the gas-phase reaction SnH3Ph → SnH2 + C6H6
functional: ωB97M(2)//PBE0-D3(BJ)
remark: not checked against measurements
activation enthalpy at 298 K (one step): 220.2 kJ/mol

gas-phase reaction Fe(acac)3 + HF → FeF(acac)2 + Hacac, acac: acetylacetonato
functional: ωB97M-V
remark: not checked against measurements; a ground state's spin is unsure; the barrier from the reactants' complex may be much higher
activation enthalpy at 298 K (one step, from separated reactants): 30.8 kJ/mol
Gibbs energy of activation at 298 K and 1 bar (one step, from separated reactants): 81 kJ/mol
Gibbs energy of activation at 500 K and 1 bar (one step, from separated reactants): 116 kJ/mol
Gibbs energy of activation at 700 K and 1 bar (one step, from separated reactants): 151 kJ/mol
activation entropy at 298 K and 1 bar (one step, from separated reactants): -168 J/(mol K)

gas-phase reaction Al(CH3)3 → Al(CH2)(CH3) + CH4
functional: rev-vdW-DF2//PBE0-D3(BJ)
remark: the same calculation in ωB97M-V missed its lab check on main-group barriers
activation enthalpy at 298 K (one step): 285.5 kJ/mol

the gas-phase reaction Hf(iBu)(OMe)3 → HfH(OMe)3 + Me2C=CH2
functional: r2SCAN-D4//PBE0-D3(BJ)
remark: not checked against measurements
activation enthalpy at 298 K (one step): 121.1 kJ/mol

gas-phase reaction Te(NiPr2)2 → TeH(NiPr2) + iPrN=CMe2
functional: PBE0-D3(BJ)
remark: not checked against measurements
activation enthalpy at 298 K (one step): 171.3 kJ/mol
activation entropy at 298 K and 1 bar (one step): -4 J/(mol K)

gas-phase reaction between SiH2I2 and atomic H yielding SiHI2 and H2 by abstraction
functional: ωB97M-V//ωB97X-D3(BJ)
remark: this method missed its lab check on activation energies
activation enthalpy at 298 K (from separated reactants, doublet path): 10.1 kJ/mol

gas-phase reaction Zr(NHtBu)(NMe2)3 → Zr(NH2)(NMe2)3 + Me2C=CH2
functional: PBE0-D3(BJ)
remark: not checked against measurements
activation enthalpy at 298 K (one step): 272.3 kJ/mol
activation entropy at 298 K and 1 bar (one step): -5 J/(mol K)

gas-phase reaction HfI4 + Si(OSiH3)3 → HfI3 + SiI(OSiH3)3, second reactant: a molecular model of an E′ centre, which is a threefold Si with an unpaired electron; surface modeled: silica
functional: r2SCAN-D4//ωB97X-D3(BJ)
remark: not checked against measurements; the saddle lies below the separated products; another of the model's groups binds in the highest saddle, which may lie too low; strong spin-orbit coupling is left out
activation enthalpy at 298 K (from separated reactants, doublet path): -5.0 kJ/mol

gas-phase reaction SbH3 + H2O → SbH2(OH) + H2
functional: CCSD(T)//PBE0-D3(BJ)
remark: not checked against measurements; the barrier from the reactants' complex may be much higher
activation enthalpy at 298 K (one step, from separated reactants): 181.0 kJ/mol

the gas-phase reaction RuBr3 + NH3 → RuBr2(NH2) + HBr
functional: CCSD(T)//PBE0-D3(BJ)
remark: not checked against measurements; the program warned about an electronic state; the products need a change of spin; the barrier from the reactants' complex may be much higher
activation enthalpy at 298 K (one step, from separated reactants): 36.7 kJ/mol

gas-phase reaction TiCl3(NHMe) → TiHCl3 + HN=CH2
functional: ωB97M-V//PBE0-D3(BJ)
remark: not checked against measurements; the saddle lies below the separated products
activation enthalpy at 298 K (one step): 203.3 kJ/mol
Gibbs energy of activation at 298 K and 1 bar (one step): 207 kJ/mol
Gibbs energy of activation at 500 K and 1 bar (one step): 209 kJ/mol
Gibbs energy of activation at 700 K and 1 bar (one step): 210 kJ/mol

the gas-phase reaction Sb(iBu)3 → SbH(iBu)2 + Me2C=CH2
functional: r2SCAN-D4//PBE0-D3(BJ)
remark: not checked against measurements
activation enthalpy at 298 K (one step): 226.2 kJ/mol